Relaxed structures from a DFT study of these cases:
- HfCl4 adsorbed on a full inhibitor layer of dichlorodimethylsilane (bound by SiMe2Cl2 → SiC2H5Cl2* + ½ H2; 2.5 per nm²) on bare Ru(0001)
- the reaction HfCl4 → HfCl3* + Cl* at a full inhibitor layer of dichlorodimethylsilane (bound by SiMe2Cl2 → SiC2H5Cl2* + ½ H2; 2.5 per nm²) on bare Ru(0001)
- the reaction [CH3Cl2Si]* + HfCl4 → Cl* + [CH3Cl2Si]HfCl3* at a full inhibitor layer of dichlorodimethylsilane (bound by SiMe2Cl2 → SiC2H5Cl2* + ½ H2; 2.5 per nm²) on bare Ru(0001)
- the reaction HfCl4 → HfCl3* + Cl* at a full inhibitor layer of dichlorodimethylsilane (bound by SiMe2Cl2 → SiC2H5Cl2* + ½ H2; 2.5 per nm²), less one molecule per cell, on bare Ru(0001)

They can include metastable forms and reference structures, such as a clean host or a free molecule. Learned potentials proposed many of the starting structures, and made any amorphous part.

A slab (C8Cl12H20HfRu100Si4), relaxed in r2SCAN+rVV10 with the first 50 atoms held:
145
Lattice="13.485 0 0 -6.7425 11.6784 0 0 0 27.5" pbc="T T F"
Ru 0 1.557 6
Ru 2.697 1.557 6
Ru 5.394 1.557 6
Ru 8.091 1.557 6
Ru 10.788 1.557 6
Ru -1.349 3.893 6
Ru 1.348 3.893 6
Ru 4.045 3.893 6
Ru 6.742 3.893 6
Ru 9.439 3.893 6
Ru -2.697 6.229 6
Ru 0 6.229 6
Ru 2.697 6.229 6
Ru 5.394 6.229 6
Ru 8.091 6.229 6
Ru -4.046 8.564 6
Ru -1.349 8.564 6
Ru 1.348 8.564 6
Ru 4.045 8.564 6
Ru 6.742 8.564 6
Ru -5.394 10.9 6
Ru -2.697 10.9 6
Ru 0 10.9 6
Ru 2.697 10.9 6
Ru 5.394 10.9 6
Ru 1.348 0.779 8.126
Ru 4.045 0.779 8.126
Ru 6.742 0.779 8.126
Ru 9.439 0.779 8.126
Ru 12.136 0.779 8.126
Ru 0 3.114 8.126
Ru 2.697 3.114 8.126
Ru 5.394 3.114 8.126
Ru 8.091 3.114 8.126
Ru 10.788 3.114 8.126
Ru -1.349 5.45 8.126
Ru 1.348 5.45 8.126
Ru 4.045 5.45 8.126
Ru 6.742 5.45 8.126
Ru 9.439 5.45 8.126
Ru -2.697 7.786 8.126
Ru 0 7.786 8.126
Ru 2.697 7.786 8.126
Ru 5.394 7.786 8.126
Ru 8.091 7.786 8.126
Ru -4.046 10.121 8.126
Ru -1.349 10.121 8.126
Ru 1.348 10.121 8.126
Ru 4.045 10.121 8.126
Ru 6.742 10.121 8.126
Ru 2.693 1.574 10.226
Ru 8.093 1.575 10.197
Ru -1.352 3.905 10.241
Ru 1.354 3.885 10.243
Ru 4.033 3.893 10.239
Ru 6.753 3.895 10.204
Ru 5.395 6.232 10.247
Ru 8.081 6.213 10.204
Ru -4.057 8.556 10.246
Ru -1.351 8.569 10.216
Ru 4.04 8.571 10.228
Ru 6.741 8.563 10.236
Ru 5.39 10.898 10.231
Ru 0.016 1.542 10.254
Ru 5.393 1.551 10.258
Ru 10.789 1.554 10.251
Ru 9.431 3.918 10.269
Ru -2.715 6.216 10.277
Ru 0.001 6.222 10.261
Ru 2.71 6.234 10.261
Ru 1.356 8.561 10.276
Ru -5.396 10.912 10.253
Ru -2.686 10.911 10.274
Ru -0.004 10.902 10.269
Ru 2.696 10.895 10.266
Ru 4.054 0.799 12.345
Ru 9.445 0.787 12.295
Ru 12.131 0.771 12.288
Ru -0.017 3.098 12.286
Ru 2.708 3.11 12.343
Ru 5.425 3.142 12.261
Ru 8.093 3.115 12.348
Ru 10.82 3.105 12.283
Ru -1.33 5.44 12.343
Ru 4.101 5.41 12.338
Ru 6.727 5.415 12.316
Ru 1.392 5.455 12.297
Ru -2.697 7.811 12.28
Ru -0.016 7.792 12.27
Ru 5.357 7.818 12.279
Ru 8.063 7.784 12.312
Ru -4.053 10.086 12.296
Ru 4.065 10.101 12.291
Ru 6.722 10.08 12.314
Ru 6.763 0.844 12.393
Ru 2.687 7.728 12.36
Ru 1.402 10.096 12.352
Ru 1.361 0.772 12.471
Ru 9.442 5.448 12.543
Ru -1.39 10.117 12.466
C 2.661 1.672 13.801
C 8.088 1.663 13.784
C 7.919 6.194 13.763
H 3.594 1.011 14.114
H 9.043 1.012 14.077
H 8.056 7.348 14.074
Cl 12.109 2.293 14.195
H 1.517 5.761 14.239
C 1.838 6.861 14.164
Cl -1.492 8.522 14.244
Si -5.802 10.969 14.262
Si -0.456 11.356 14.27
H 0.984 7.411 14.578
H 7.568 5.847 14.743
H 7.852 2.025 14.791
H 2.398 2.056 14.794
Si 10.123 5.35 14.784
Cl 4.312 5.124 14.889
Cl -1.175 5.376 14.863
Cl 1.352 10.196 14.875
H 4.944 8.381 14.99
H -3.548 10.252 15.072
H 9.842 2.979 15.511
Si 3.13 6.789 15.481
C -4.511 10.491 15.532
Cl 5.986 11.098 15.691
C 4.288 8.172 15.842
C 9.641 3.962 15.929
C 5.667 0.079 15.981
H 4.843 0.794 15.951
H 8.571 4.041 16.141
Cl -3.681 6.98 16.097
H 3.735 9.087 16.067
H -4.85 9.619 16.094
H -4.369 11.323 16.229
H -1.411 10.85 16.489
H 6.487 0.507 16.563
H 4.902 7.923 16.71
Cl 0.752 2.224 16.927
H 10.175 4.066 16.877
Cl 2.246 6.206 17.242
Cl 10.328 0.725 17.364
Hf 12.598 0.899 17.974
Cl 6.731 10.725 19.051
Cl -1.233 2.308 19.782

A slab (C8Cl12H20HfRu100Si4), relaxed in r2SCAN+rVV10 with the first 50 atoms held:
145
Lattice="13.485 0 0 -6.7425 11.6784 0 0 0 27.5" pbc="T T F"
Ru 0 1.557 6
Ru 2.697 1.557 6
Ru 5.394 1.557 6
Ru 8.091 1.557 6
Ru 10.788 1.557 6
Ru -1.349 3.893 6
Ru 1.348 3.893 6
Ru 4.045 3.893 6
Ru 6.742 3.893 6
Ru 9.439 3.893 6
Ru -2.697 6.229 6
Ru 0 6.229 6
Ru 2.697 6.229 6
Ru 5.394 6.229 6
Ru 8.091 6.229 6
Ru -4.046 8.564 6
Ru -1.349 8.564 6
Ru 1.348 8.564 6
Ru 4.045 8.564 6
Ru 6.742 8.564 6
Ru -5.394 10.9 6
Ru -2.697 10.9 6
Ru 0 10.9 6
Ru 2.697 10.9 6
Ru 5.394 10.9 6
Ru 1.348 0.779 8.126
Ru 4.045 0.779 8.126
Ru 6.742 0.779 8.126
Ru 9.439 0.779 8.126
Ru 12.136 0.779 8.126
Ru 0 3.114 8.126
Ru 2.697 3.114 8.126
Ru 5.394 3.114 8.126
Ru 8.091 3.114 8.126
Ru 10.788 3.114 8.126
Ru -1.349 5.45 8.126
Ru 1.348 5.45 8.126
Ru 4.045 5.45 8.126
Ru 6.742 5.45 8.126
Ru 9.439 5.45 8.126
Ru -2.697 7.786 8.126
Ru 0 7.786 8.126
Ru 2.697 7.786 8.126
Ru 5.394 7.786 8.126
Ru 8.091 7.786 8.126
Ru -4.046 10.121 8.126
Ru -1.349 10.121 8.126
Ru 1.348 10.121 8.126
Ru 4.045 10.121 8.126
Ru 6.742 10.121 8.126
Ru 8.107 1.543 10.215
Ru -0.007 1.579 10.212
Ru 2.705 1.555 10.239
Ru 1.34 3.89 10.236
Ru 4.04 3.895 10.243
Ru 6.749 3.877 10.243
Ru 5.39 6.233 10.236
Ru 8.115 6.217 10.248
Ru -4.051 8.563 10.244
Ru -1.354 8.555 10.235
Ru 1.339 8.557 10.199
Ru -2.7 10.905 10.228
Ru 5.396 1.543 10.261
Ru 10.807 1.546 10.279
Ru -1.349 3.889 10.257
Ru 9.442 3.896 10.257
Ru -2.694 6.216 10.259
Ru 0.008 6.225 10.266
Ru 2.706 6.237 10.264
Ru 4.046 8.573 10.274
Ru 6.736 8.563 10.265
Ru -5.404 10.905 10.264
Ru -0.002 10.906 10.27
Ru 2.694 10.9 10.251
Ru 5.397 10.918 10.289
Ru 1.381 0.798 12.288
Ru 4.043 0.794 12.346
Ru 0.027 3.118 12.319
Ru 2.723 3.1 12.269
Ru 5.362 3.131 12.29
Ru 8.098 3.104 12.296
Ru 10.784 3.133 12.337
Ru 1.37 5.388 12.32
Ru 4.078 5.44 12.309
Ru 6.736 5.446 12.26
Ru -1.331 5.452 12.324
Ru 9.411 5.471 12.334
Ru 5.397 7.748 12.299
Ru -2.693 7.796 12.261
Ru 0.011 7.805 12.271
Ru 8.095 7.767 12.266
Ru -4.033 10.126 12.287
Ru -1.367 10.125 12.282
Ru 1.348 10.077 12.294
Ru 6.765 10.081 12.334
Ru 6.771 0.775 12.417
Ru 9.449 0.769 12.351
Ru 2.696 7.802 12.41
Ru 4.005 10.153 12.351
Ru 12.159 0.775 12.542
C 8.146 1.482 13.769
C 0.1 1.704 13.798
C 1.287 8.38 14.016
H 1.054 1.079 14.108
H 8.052 2.635 14.066
Si 5.346 1.181 14.248
Cl 5.628 6.215 14.296
H 0.297 7.889 14.26
Cl -2.837 9.261 14.312
C 9.024 5.831 14.435
H 1.273 9.377 14.495
Si 2.652 7.2 14.613
Si 5.394 11.517 14.641
H 8.102 5.325 14.741
H 8.913 6.891 14.719
H 8.339 1.088 14.775
H -0.087 2.207 14.753
Cl 1.762 5.243 14.846
Cl -1.292 5.888 14.813
Cl 6.85 9.877 14.794
Cl 10.628 3.107 14.919
H 5.204 3.597 14.883
Cl 3.605 10.345 14.921
C 5.366 2.653 15.418
Si 10.356 5.13 15.442
Cl -0.737 11.379 15.862
H 6.313 2.714 15.96
H 4.551 2.535 16.137
Cl 2.722 0.241 16.195
H 4.356 8.02 16.234
C 3.445 7.426 16.282
C 12.327 0.455 16.397
H -0.15 0.832 16.576
H 11.602 1.234 16.633
H 3.682 6.449 16.704
H 2.726 7.929 16.935
Hf -2.699 10.098 17.046
Cl -1.014 8.396 17.124
H 5.418 11.287 17.067
C 10.347 5.181 17.284
Cl -4.513 8.628 17.347
H -3.094 6.22 17.618
H -2.285 4.641 17.696
H 9.425 4.737 17.667
Cl -2.38 10.948 19.173

A slab (C6Cl10H15HfRu100Si3), relaxed in r2SCAN+rVV10 with the first 50 atoms held:
135
Lattice="13.485 0 0 -6.7425 11.6784 0 0 0 25" pbc="T T F"
Ru 0 1.557 6
Ru 2.697 1.557 6
Ru 5.394 1.557 6
Ru 8.091 1.557 6
Ru 10.788 1.557 6
Ru -1.349 3.893 6
Ru 1.348 3.893 6
Ru 4.045 3.893 6
Ru 6.742 3.893 6
Ru 9.439 3.893 6
Ru -2.697 6.229 6
Ru 0 6.229 6
Ru 2.697 6.229 6
Ru 5.394 6.229 6
Ru 8.091 6.229 6
Ru -4.046 8.564 6
Ru -1.349 8.564 6
Ru 1.348 8.564 6
Ru 4.045 8.564 6
Ru 6.742 8.564 6
Ru -5.394 10.9 6
Ru -2.697 10.9 6
Ru 0 10.9 6
Ru 2.697 10.9 6
Ru 5.394 10.9 6
Ru 1.348 0.779 8.126
Ru 4.045 0.779 8.126
Ru 6.742 0.779 8.126
Ru 9.439 0.779 8.126
Ru 12.136 0.779 8.126
Ru 0 3.114 8.126
Ru 2.697 3.114 8.126
Ru 5.394 3.114 8.126
Ru 8.091 3.114 8.126
Ru 10.788 3.114 8.126
Ru -1.349 5.45 8.126
Ru 1.348 5.45 8.126
Ru 4.045 5.45 8.126
Ru 6.742 5.45 8.126
Ru 9.439 5.45 8.126
Ru -2.697 7.786 8.126
Ru 0 7.786 8.126
Ru 2.697 7.786 8.126
Ru 5.394 7.786 8.126
Ru 8.091 7.786 8.126
Ru -4.046 10.121 8.126
Ru -1.349 10.121 8.126
Ru 1.348 10.121 8.126
Ru 4.045 10.121 8.126
Ru 6.742 10.121 8.126
Ru 5.383 1.549 10.249
Ru -0.016 1.552 10.24
Ru 2.709 1.559 10.234
Ru 8.1 1.552 10.199
Ru 1.359 3.886 10.249
Ru 4.04 3.906 10.208
Ru 6.751 3.896 10.232
Ru -2.684 6.22 10.244
Ru 5.39 6.227 10.24
Ru -4.057 8.558 10.233
Ru 4.029 8.562 10.244
Ru 6.742 8.558 10.203
Ru -5.419 10.896 10.243
Ru -2.694 10.914 10.249
Ru 10.786 1.569 10.283
Ru -1.356 3.902 10.267
Ru 9.446 3.905 10.261
Ru 0.003 6.222 10.287
Ru 2.689 6.227 10.267
Ru 8.094 6.211 10.266
Ru -1.336 8.568 10.251
Ru 1.334 8.571 10.282
Ru -0.009 10.889 10.265
Ru 2.679 10.905 10.262
Ru 5.417 10.896 10.282
Ru 4.075 0.808 12.302
Ru 9.459 0.77 12.27
Ru 12.098 0.751 12.346
Ru 0.018 3.121 12.296
Ru 2.673 3.051 12.341
Ru 5.328 3.113 12.253
Ru 8.059 3.088 12.32
Ru -1.348 5.449 12.29
Ru 1.361 5.429 12.343
Ru 4.032 5.43 12.265
Ru 6.706 5.418 12.33
Ru -2.694 7.799 12.252
Ru 0.007 7.762 12.345
Ru 2.737 7.776 12.329
Ru 5.393 7.792 12.254
Ru 8.059 7.782 12.266
Ru -4.037 10.118 12.28
Ru 4.037 10.124 12.265
Ru 1.361 0.84 12.37
Ru 6.744 0.891 12.408
Ru 10.791 3.131 12.363
Ru 9.442 5.515 12.361
Ru 1.402 10.129 12.361
Ru 6.736 10.08 12.446
Ru -1.409 10.113 12.455
C 1.453 2.287 13.85
C 7.495 2.001 14.043
H 0.433 2.745 14.16
Cl -2.86 9.286 14.24
Si -0.256 11.196 14.198
Cl 6.669 8.446 14.255
Si -6.087 11.457 14.257
C 3.209 7.697 14.438
H 3.982 6.937 14.643
H 8.265 1.528 14.686
H 6.704 2.377 14.723
H 1.977 2.26 14.812
Cl 10.791 3.171 14.83
Hf 8.472 4.035 14.775
Cl 6.238 5.187 14.763
Cl 9.56 6.212 14.766
H 3.605 8.647 14.806
Cl 12.159 0.392 14.938
Cl -0.124 7.751 14.897
Cl 1.786 10.526 14.867
Cl 1.631 5.097 14.958
Si 1.812 7.123 15.442
H 4.796 0.267 15.807
H -4.218 11.001 15.817
C -5.291 11.158 15.915
C -0.958 11.489 15.902
H -5.732 10.284 16.4
H 6.438 0.484 16.462
H -1.052 10.552 16.454
H 1.27 0.349 16.551
Cl 8.173 3.46 17.078
C 1.862 7.286 17.282
H 1.864 8.344 17.555
H 2.779 6.834 17.666
H 1.006 6.803 17.755

A slab (C6Cl10H15HfRu100Si3), relaxed in r2SCAN+rVV10 with the first 50 atoms held:
135
Lattice="13.485 0 0 -6.7425 11.6784 0 0 0 25" pbc="T T F"
Ru 0 1.557 6
Ru 2.697 1.557 6
Ru 5.394 1.557 6
Ru 8.091 1.557 6
Ru 10.788 1.557 6
Ru -1.349 3.893 6
Ru 1.348 3.893 6
Ru 4.045 3.893 6
Ru 6.742 3.893 6
Ru 9.439 3.893 6
Ru -2.697 6.229 6
Ru 0 6.229 6
Ru 2.697 6.229 6
Ru 5.394 6.229 6
Ru 8.091 6.229 6
Ru -4.046 8.564 6
Ru -1.349 8.564 6
Ru 1.348 8.564 6
Ru 4.045 8.564 6
Ru 6.742 8.564 6
Ru -5.394 10.9 6
Ru -2.697 10.9 6
Ru 0 10.9 6
Ru 2.697 10.9 6
Ru 5.394 10.9 6
Ru 1.348 0.779 8.126
Ru 4.045 0.779 8.126
Ru 6.742 0.779 8.126
Ru 9.439 0.779 8.126
Ru 12.136 0.779 8.126
Ru 0 3.114 8.126
Ru 2.697 3.114 8.126
Ru 5.394 3.114 8.126
Ru 8.091 3.114 8.126
Ru 10.788 3.114 8.126
Ru -1.349 5.45 8.126
Ru 1.348 5.45 8.126
Ru 4.045 5.45 8.126
Ru 6.742 5.45 8.126
Ru 9.439 5.45 8.126
Ru -2.697 7.786 8.126
Ru 0 7.786 8.126
Ru 2.697 7.786 8.126
Ru 5.394 7.786 8.126
Ru 8.091 7.786 8.126
Ru -4.046 10.121 8.126
Ru -1.349 10.121 8.126
Ru 1.348 10.121 8.126
Ru 4.045 10.121 8.126
Ru 6.742 10.121 8.126
Ru 2.696 1.55 10.249
Ru 8.095 1.573 10.203
Ru 1.358 3.891 10.229
Ru 4.05 3.899 10.207
Ru 6.744 3.894 10.232
Ru 9.444 3.881 10.219
Ru -2.692 6.224 10.241
Ru 8.089 6.234 10.231
Ru -4.054 8.559 10.242
Ru -1.335 8.565 10.23
Ru 4.033 8.563 10.223
Ru 6.735 8.559 10.247
Ru 0.001 1.55 10.263
Ru 5.385 1.558 10.255
Ru 10.8 1.553 10.27
Ru -1.355 3.901 10.256
Ru -0.001 6.229 10.268
Ru 2.697 6.227 10.261
Ru 5.394 6.224 10.271
Ru 1.326 8.564 10.267
Ru -5.407 10.911 10.254
Ru -2.696 10.92 10.256
Ru -0.003 10.904 10.265
Ru 2.69 10.897 10.275
Ru 5.403 10.904 10.283
Ru 4.079 0.81 12.315
Ru 9.45 0.801 12.302
Ru 0.018 3.136 12.299
Ru 2.682 3.058 12.324
Ru 5.34 3.104 12.269
Ru 8.104 3.141 12.342
Ru 10.8 3.131 12.292
Ru 4.016 5.408 12.314
Ru 6.785 5.417 12.346
Ru 9.439 5.439 12.275
Ru 1.342 5.494 12.284
Ru -2.716 7.792 12.276
Ru 0.044 7.759 12.298
Ru 2.703 7.783 12.346
Ru 5.363 7.782 12.279
Ru 8.08 7.75 12.279
Ru -4.039 10.115 12.283
Ru 4.034 10.093 12.293
Ru 6.75 10.07 12.325
Ru 6.74 0.845 12.39
Ru 12.11 0.778 12.352
Ru -1.37 5.455 12.359
Ru 1.358 10.094 12.352
Ru 1.352 0.809 12.522
Ru -1.4 10.099 12.472
C 8.063 1.662 13.757
C 1.435 2.435 13.841
H 9.021 1.033 14.079
H 0.402 2.909 14.134
C 3.925 8.256 14.082
H 5.012 7.904 14.194
Cl -2.761 9.223 14.244
Si -0.446 11.319 14.252
H 3.953 9.306 14.458
Si 0.712 0.018 14.572
H 7.824 2.069 14.745
H 1.954 2.511 14.8
Cl 3.71 5.209 14.83
Cl 7.045 5.176 14.816
Cl -1.395 5.615 14.83
Cl 7.02 9.542 14.759
Cl 12.162 0.719 14.922
Hf 9.583 5.33 14.869
Cl 1.33 10.225 14.938
H 0.837 7.184 15.27
Si 3.291 7.195 15.469
H 4.567 0.581 15.71
C 5.53 0.098 15.887
Cl 9.872 3.278 15.991
C 1.557 7.173 16.088
C 1.529 0.175 16.245
H -4.291 11.27 16.238
H 6.182 0.803 16.41
Cl 9.327 7.144 16.352
H 1.761 1.207 16.51
H -1.358 10.9 16.522
H 1.414 6.259 16.668
H 1.371 8.028 16.738
H -5.872 11.435 17.009
Cl 4.524 7.456 17.1

A slab (C6Cl10H15HfRu100Si3), relaxed in r2SCAN+rVV10 with the first 50 atoms held:
135
Lattice="13.485 0 0 -6.7425 11.6784 0 0 0 25" pbc="T T F"
Ru 0 1.557 6
Ru 2.697 1.557 6
Ru 5.394 1.557 6
Ru 8.091 1.557 6
Ru 10.788 1.557 6
Ru -1.349 3.893 6
Ru 1.348 3.893 6
Ru 4.045 3.893 6
Ru 6.742 3.893 6
Ru 9.439 3.893 6
Ru -2.697 6.229 6
Ru 0 6.229 6
Ru 2.697 6.229 6
Ru 5.394 6.229 6
Ru 8.091 6.229 6
Ru -4.046 8.564 6
Ru -1.349 8.564 6
Ru 1.348 8.564 6
Ru 4.045 8.564 6
Ru 6.742 8.564 6
Ru -5.394 10.9 6
Ru -2.697 10.9 6
Ru 0 10.9 6
Ru 2.697 10.9 6
Ru 5.394 10.9 6
Ru 1.348 0.779 8.126
Ru 4.045 0.779 8.126
Ru 6.742 0.779 8.126
Ru 9.439 0.779 8.126
Ru 12.136 0.779 8.126
Ru 0 3.114 8.126
Ru 2.697 3.114 8.126
Ru 5.394 3.114 8.126
Ru 8.091 3.114 8.126
Ru 10.788 3.114 8.126
Ru -1.349 5.45 8.126
Ru 1.348 5.45 8.126
Ru 4.045 5.45 8.126
Ru 6.742 5.45 8.126
Ru 9.439 5.45 8.126
Ru -2.697 7.786 8.126
Ru 0 7.786 8.126
Ru 2.697 7.786 8.126
Ru 5.394 7.786 8.126
Ru 8.091 7.786 8.126
Ru -4.046 10.121 8.126
Ru -1.349 10.121 8.126
Ru 1.348 10.121 8.126
Ru 4.045 10.121 8.126
Ru 6.742 10.121 8.126
Ru 2.709 1.564 10.238
Ru 8.086 1.558 10.211
Ru 1.356 3.894 10.248
Ru 4.05 3.907 10.206
Ru 6.739 3.879 10.24
Ru 9.441 3.877 10.212
Ru -2.695 6.232 10.219
Ru 2.71 6.216 10.232
Ru 8.09 6.239 10.231
Ru 6.736 8.558 10.203
Ru 10.792 1.548 10.275
Ru -0.006 1.554 10.258
Ru 5.41 1.562 10.274
Ru -1.352 3.895 10.251
Ru 0.006 6.221 10.257
Ru 5.389 6.226 10.259
Ru -4.054 8.563 10.274
Ru -1.347 8.577 10.253
Ru 1.337 8.554 10.254
Ru 4.046 8.555 10.256
Ru -5.403 10.889 10.262
Ru -2.706 10.91 10.257
Ru -0.003 10.922 10.286
Ru 2.685 10.908 10.254
Ru 5.422 10.907 10.296
Ru 9.429 5.423 12.244
Ru 4.049 0.788 12.301
Ru 9.44 0.794 12.318
Ru 0.009 3.136 12.304
Ru 2.686 3.091 12.339
Ru 5.316 3.137 12.284
Ru 10.796 3.143 12.294
Ru 8.109 3.162 12.327
Ru 4.052 5.445 12.28
Ru -1.389 5.457 12.3
Ru 1.388 5.496 12.324
Ru -2.714 7.759 12.3
Ru -0.02 7.778 12.272
Ru 2.704 7.822 12.31
Ru 5.386 7.763 12.289
Ru 8.094 7.781 12.329
Ru -4.033 10.143 12.306
Ru -1.39 10.123 12.34
Ru 1.365 10.069 12.313
Ru 4.016 10.111 12.287
Ru 12.101 0.79 12.362
Ru 1.372 0.862 12.423
Ru 6.749 5.394 12.35
Ru 6.708 0.783 12.524
Ru 6.74 10.099 12.47
C 8.114 1.702 13.735
C 1.452 2.399 13.841
H 9.041 1.002 14.071
H 0.418 2.89 14.122
C 2.586 9.041 14.101
Cl 6.649 8.436 14.207
H 1.715 9.722 14.338
Si -6.246 11.524 14.279
Cl -1.666 6.689 14.426
H 3.493 9.602 14.439
Si 5.99 0.267 14.672
H 7.972 2.173 14.715
H 1.905 2.391 14.838
Hf 9.334 5.696 14.787
Cl 1.627 5.76 14.81
Cl -1.778 10.002 14.819
Cl 12.098 0.78 14.926
Cl 6.945 5.11 14.904
H 3.83 1.366 15.095
Si 2.372 7.704 15.394
C 4.794 1.348 15.615
H 5.171 2.375 15.647
Cl 10.264 3.779 15.777
H -4.557 10.544 15.773
C -5.493 11.085 15.921
Cl 0.716 11.533 16.146
Cl 4.189 7.239 16.21
Cl -4.307 7.536 16.276
H 0.194 8.376 16.307
H 1.448 0.318 16.491
H 7.315 10.456 16.502
H 4.651 0.981 16.633
C 1.17 8.123 16.727
H 1.529 8.982 17.295
H 1.053 7.272 17.4

A slab (C6Cl6H15Ru100Si3), relaxed in r2SCAN+rVV10 with the first 50 atoms held:
130
Lattice="13.485 0 0 -6.7425 11.6784 0 0 0 25" pbc="T T F"
Ru 0 1.557 6
Ru 2.697 1.557 6
Ru 5.394 1.557 6
Ru 8.091 1.557 6
Ru 10.788 1.557 6
Ru -1.349 3.893 6
Ru 1.348 3.893 6
Ru 4.045 3.893 6
Ru 6.742 3.893 6
Ru 9.439 3.893 6
Ru -2.697 6.229 6
Ru 0 6.229 6
Ru 2.697 6.229 6
Ru 5.394 6.229 6
Ru 8.091 6.229 6
Ru -4.046 8.564 6
Ru -1.349 8.564 6
Ru 1.348 8.564 6
Ru 4.045 8.564 6
Ru 6.742 8.564 6
Ru -5.394 10.9 6
Ru -2.697 10.9 6
Ru 0 10.9 6
Ru 2.697 10.9 6
Ru 5.394 10.9 6
Ru 1.348 0.779 8.126
Ru 4.045 0.779 8.126
Ru 6.742 0.779 8.126
Ru 9.439 0.779 8.126
Ru 12.136 0.779 8.126
Ru 0 3.114 8.126
Ru 2.697 3.114 8.126
Ru 5.394 3.114 8.126
Ru 8.091 3.114 8.126
Ru 10.788 3.114 8.126
Ru -1.349 5.45 8.126
Ru 1.348 5.45 8.126
Ru 4.045 5.45 8.126
Ru 6.742 5.45 8.126
Ru 9.439 5.45 8.126
Ru -2.697 7.786 8.126
Ru 0 7.786 8.126
Ru 2.697 7.786 8.126
Ru 5.394 7.786 8.126
Ru 8.091 7.786 8.126
Ru -4.046 10.121 8.126
Ru -1.349 10.121 8.126
Ru 1.348 10.121 8.126
Ru 4.045 10.121 8.126
Ru 6.742 10.121 8.126
Ru 2.705 1.565 10.24
Ru 8.107 1.553 10.197
Ru -1.345 3.902 10.245
Ru 4.05 3.903 10.213
Ru 6.744 3.893 10.24
Ru -2.691 6.22 10.243
Ru 5.39 6.231 10.248
Ru 8.102 6.226 10.237
Ru -4.049 8.564 10.249
Ru -1.344 8.565 10.231
Ru 4.039 8.562 10.246
Ru 6.74 8.56 10.199
Ru 2.682 10.91 10.246
Ru -0.006 1.555 10.253
Ru 5.401 1.557 10.254
Ru 10.778 1.557 10.253
Ru 1.362 3.901 10.251
Ru 9.44 3.897 10.271
Ru -0.005 6.232 10.252
Ru 2.7 6.221 10.26
Ru 1.337 8.561 10.251
Ru -5.415 10.896 10.273
Ru -2.699 10.914 10.263
Ru -0.004 10.906 10.299
Ru 5.415 10.902 10.299
Ru 4.077 0.815 12.316
Ru 0.011 3.144 12.305
Ru 2.683 3.072 12.333
Ru 5.346 3.129 12.277
Ru 8.1 3.151 12.334
Ru 10.805 3.164 12.288
Ru 4.073 5.438 12.321
Ru 6.765 5.413 12.263
Ru -1.39 5.452 12.288
Ru 1.318 5.494 12.33
Ru 9.454 5.451 12.292
Ru -2.696 7.769 12.286
Ru 0.001 7.795 12.285
Ru 2.705 7.833 12.314
Ru 5.403 7.788 12.264
Ru 8.082 7.758 12.288
Ru -4.038 10.111 12.307
Ru 1.34 10.092 12.31
Ru 4.005 10.141 12.285
Ru 6.756 0.827 12.442
Ru 9.477 0.775 12.355
Ru 12.077 0.793 12.366
Ru 1.355 0.862 12.423
Ru -1.387 10.124 12.486
Ru 6.723 10.085 12.475
C 8.186 1.569 13.754
C 1.465 2.391 13.848
H 8.076 2.73 14.084
H 0.442 2.889 14.132
Cl 6.721 8.324 14.261
Cl -2.787 9.149 14.274
Si -6.313 11.539 14.266
Si -0.838 11.558 14.336
C 2.879 8.356 14.406
H 8.448 1.178 14.743
H 3.815 8.869 14.683
H 1.932 2.366 14.839
H 2.051 8.988 14.754
H 3.707 0.908 14.917
Cl 12.052 0.863 14.932
Cl 4.309 5.466 14.874
Cl 1.027 5.764 14.884
Si 2.781 6.825 15.376
C 4.6 0.606 15.478
H -4.739 10.471 15.834
Cl 0.442 10.675 15.788
C -5.629 11.091 15.944
H 5.015 1.5 15.954
H -2.435 11.572 16.252
H 1.374 0.321 16.492
H 7.106 10.545 16.519
C 2.799 6.926 17.224
H 3.734 7.384 17.556
H 1.972 7.553 17.563
H 2.708 5.942 17.687
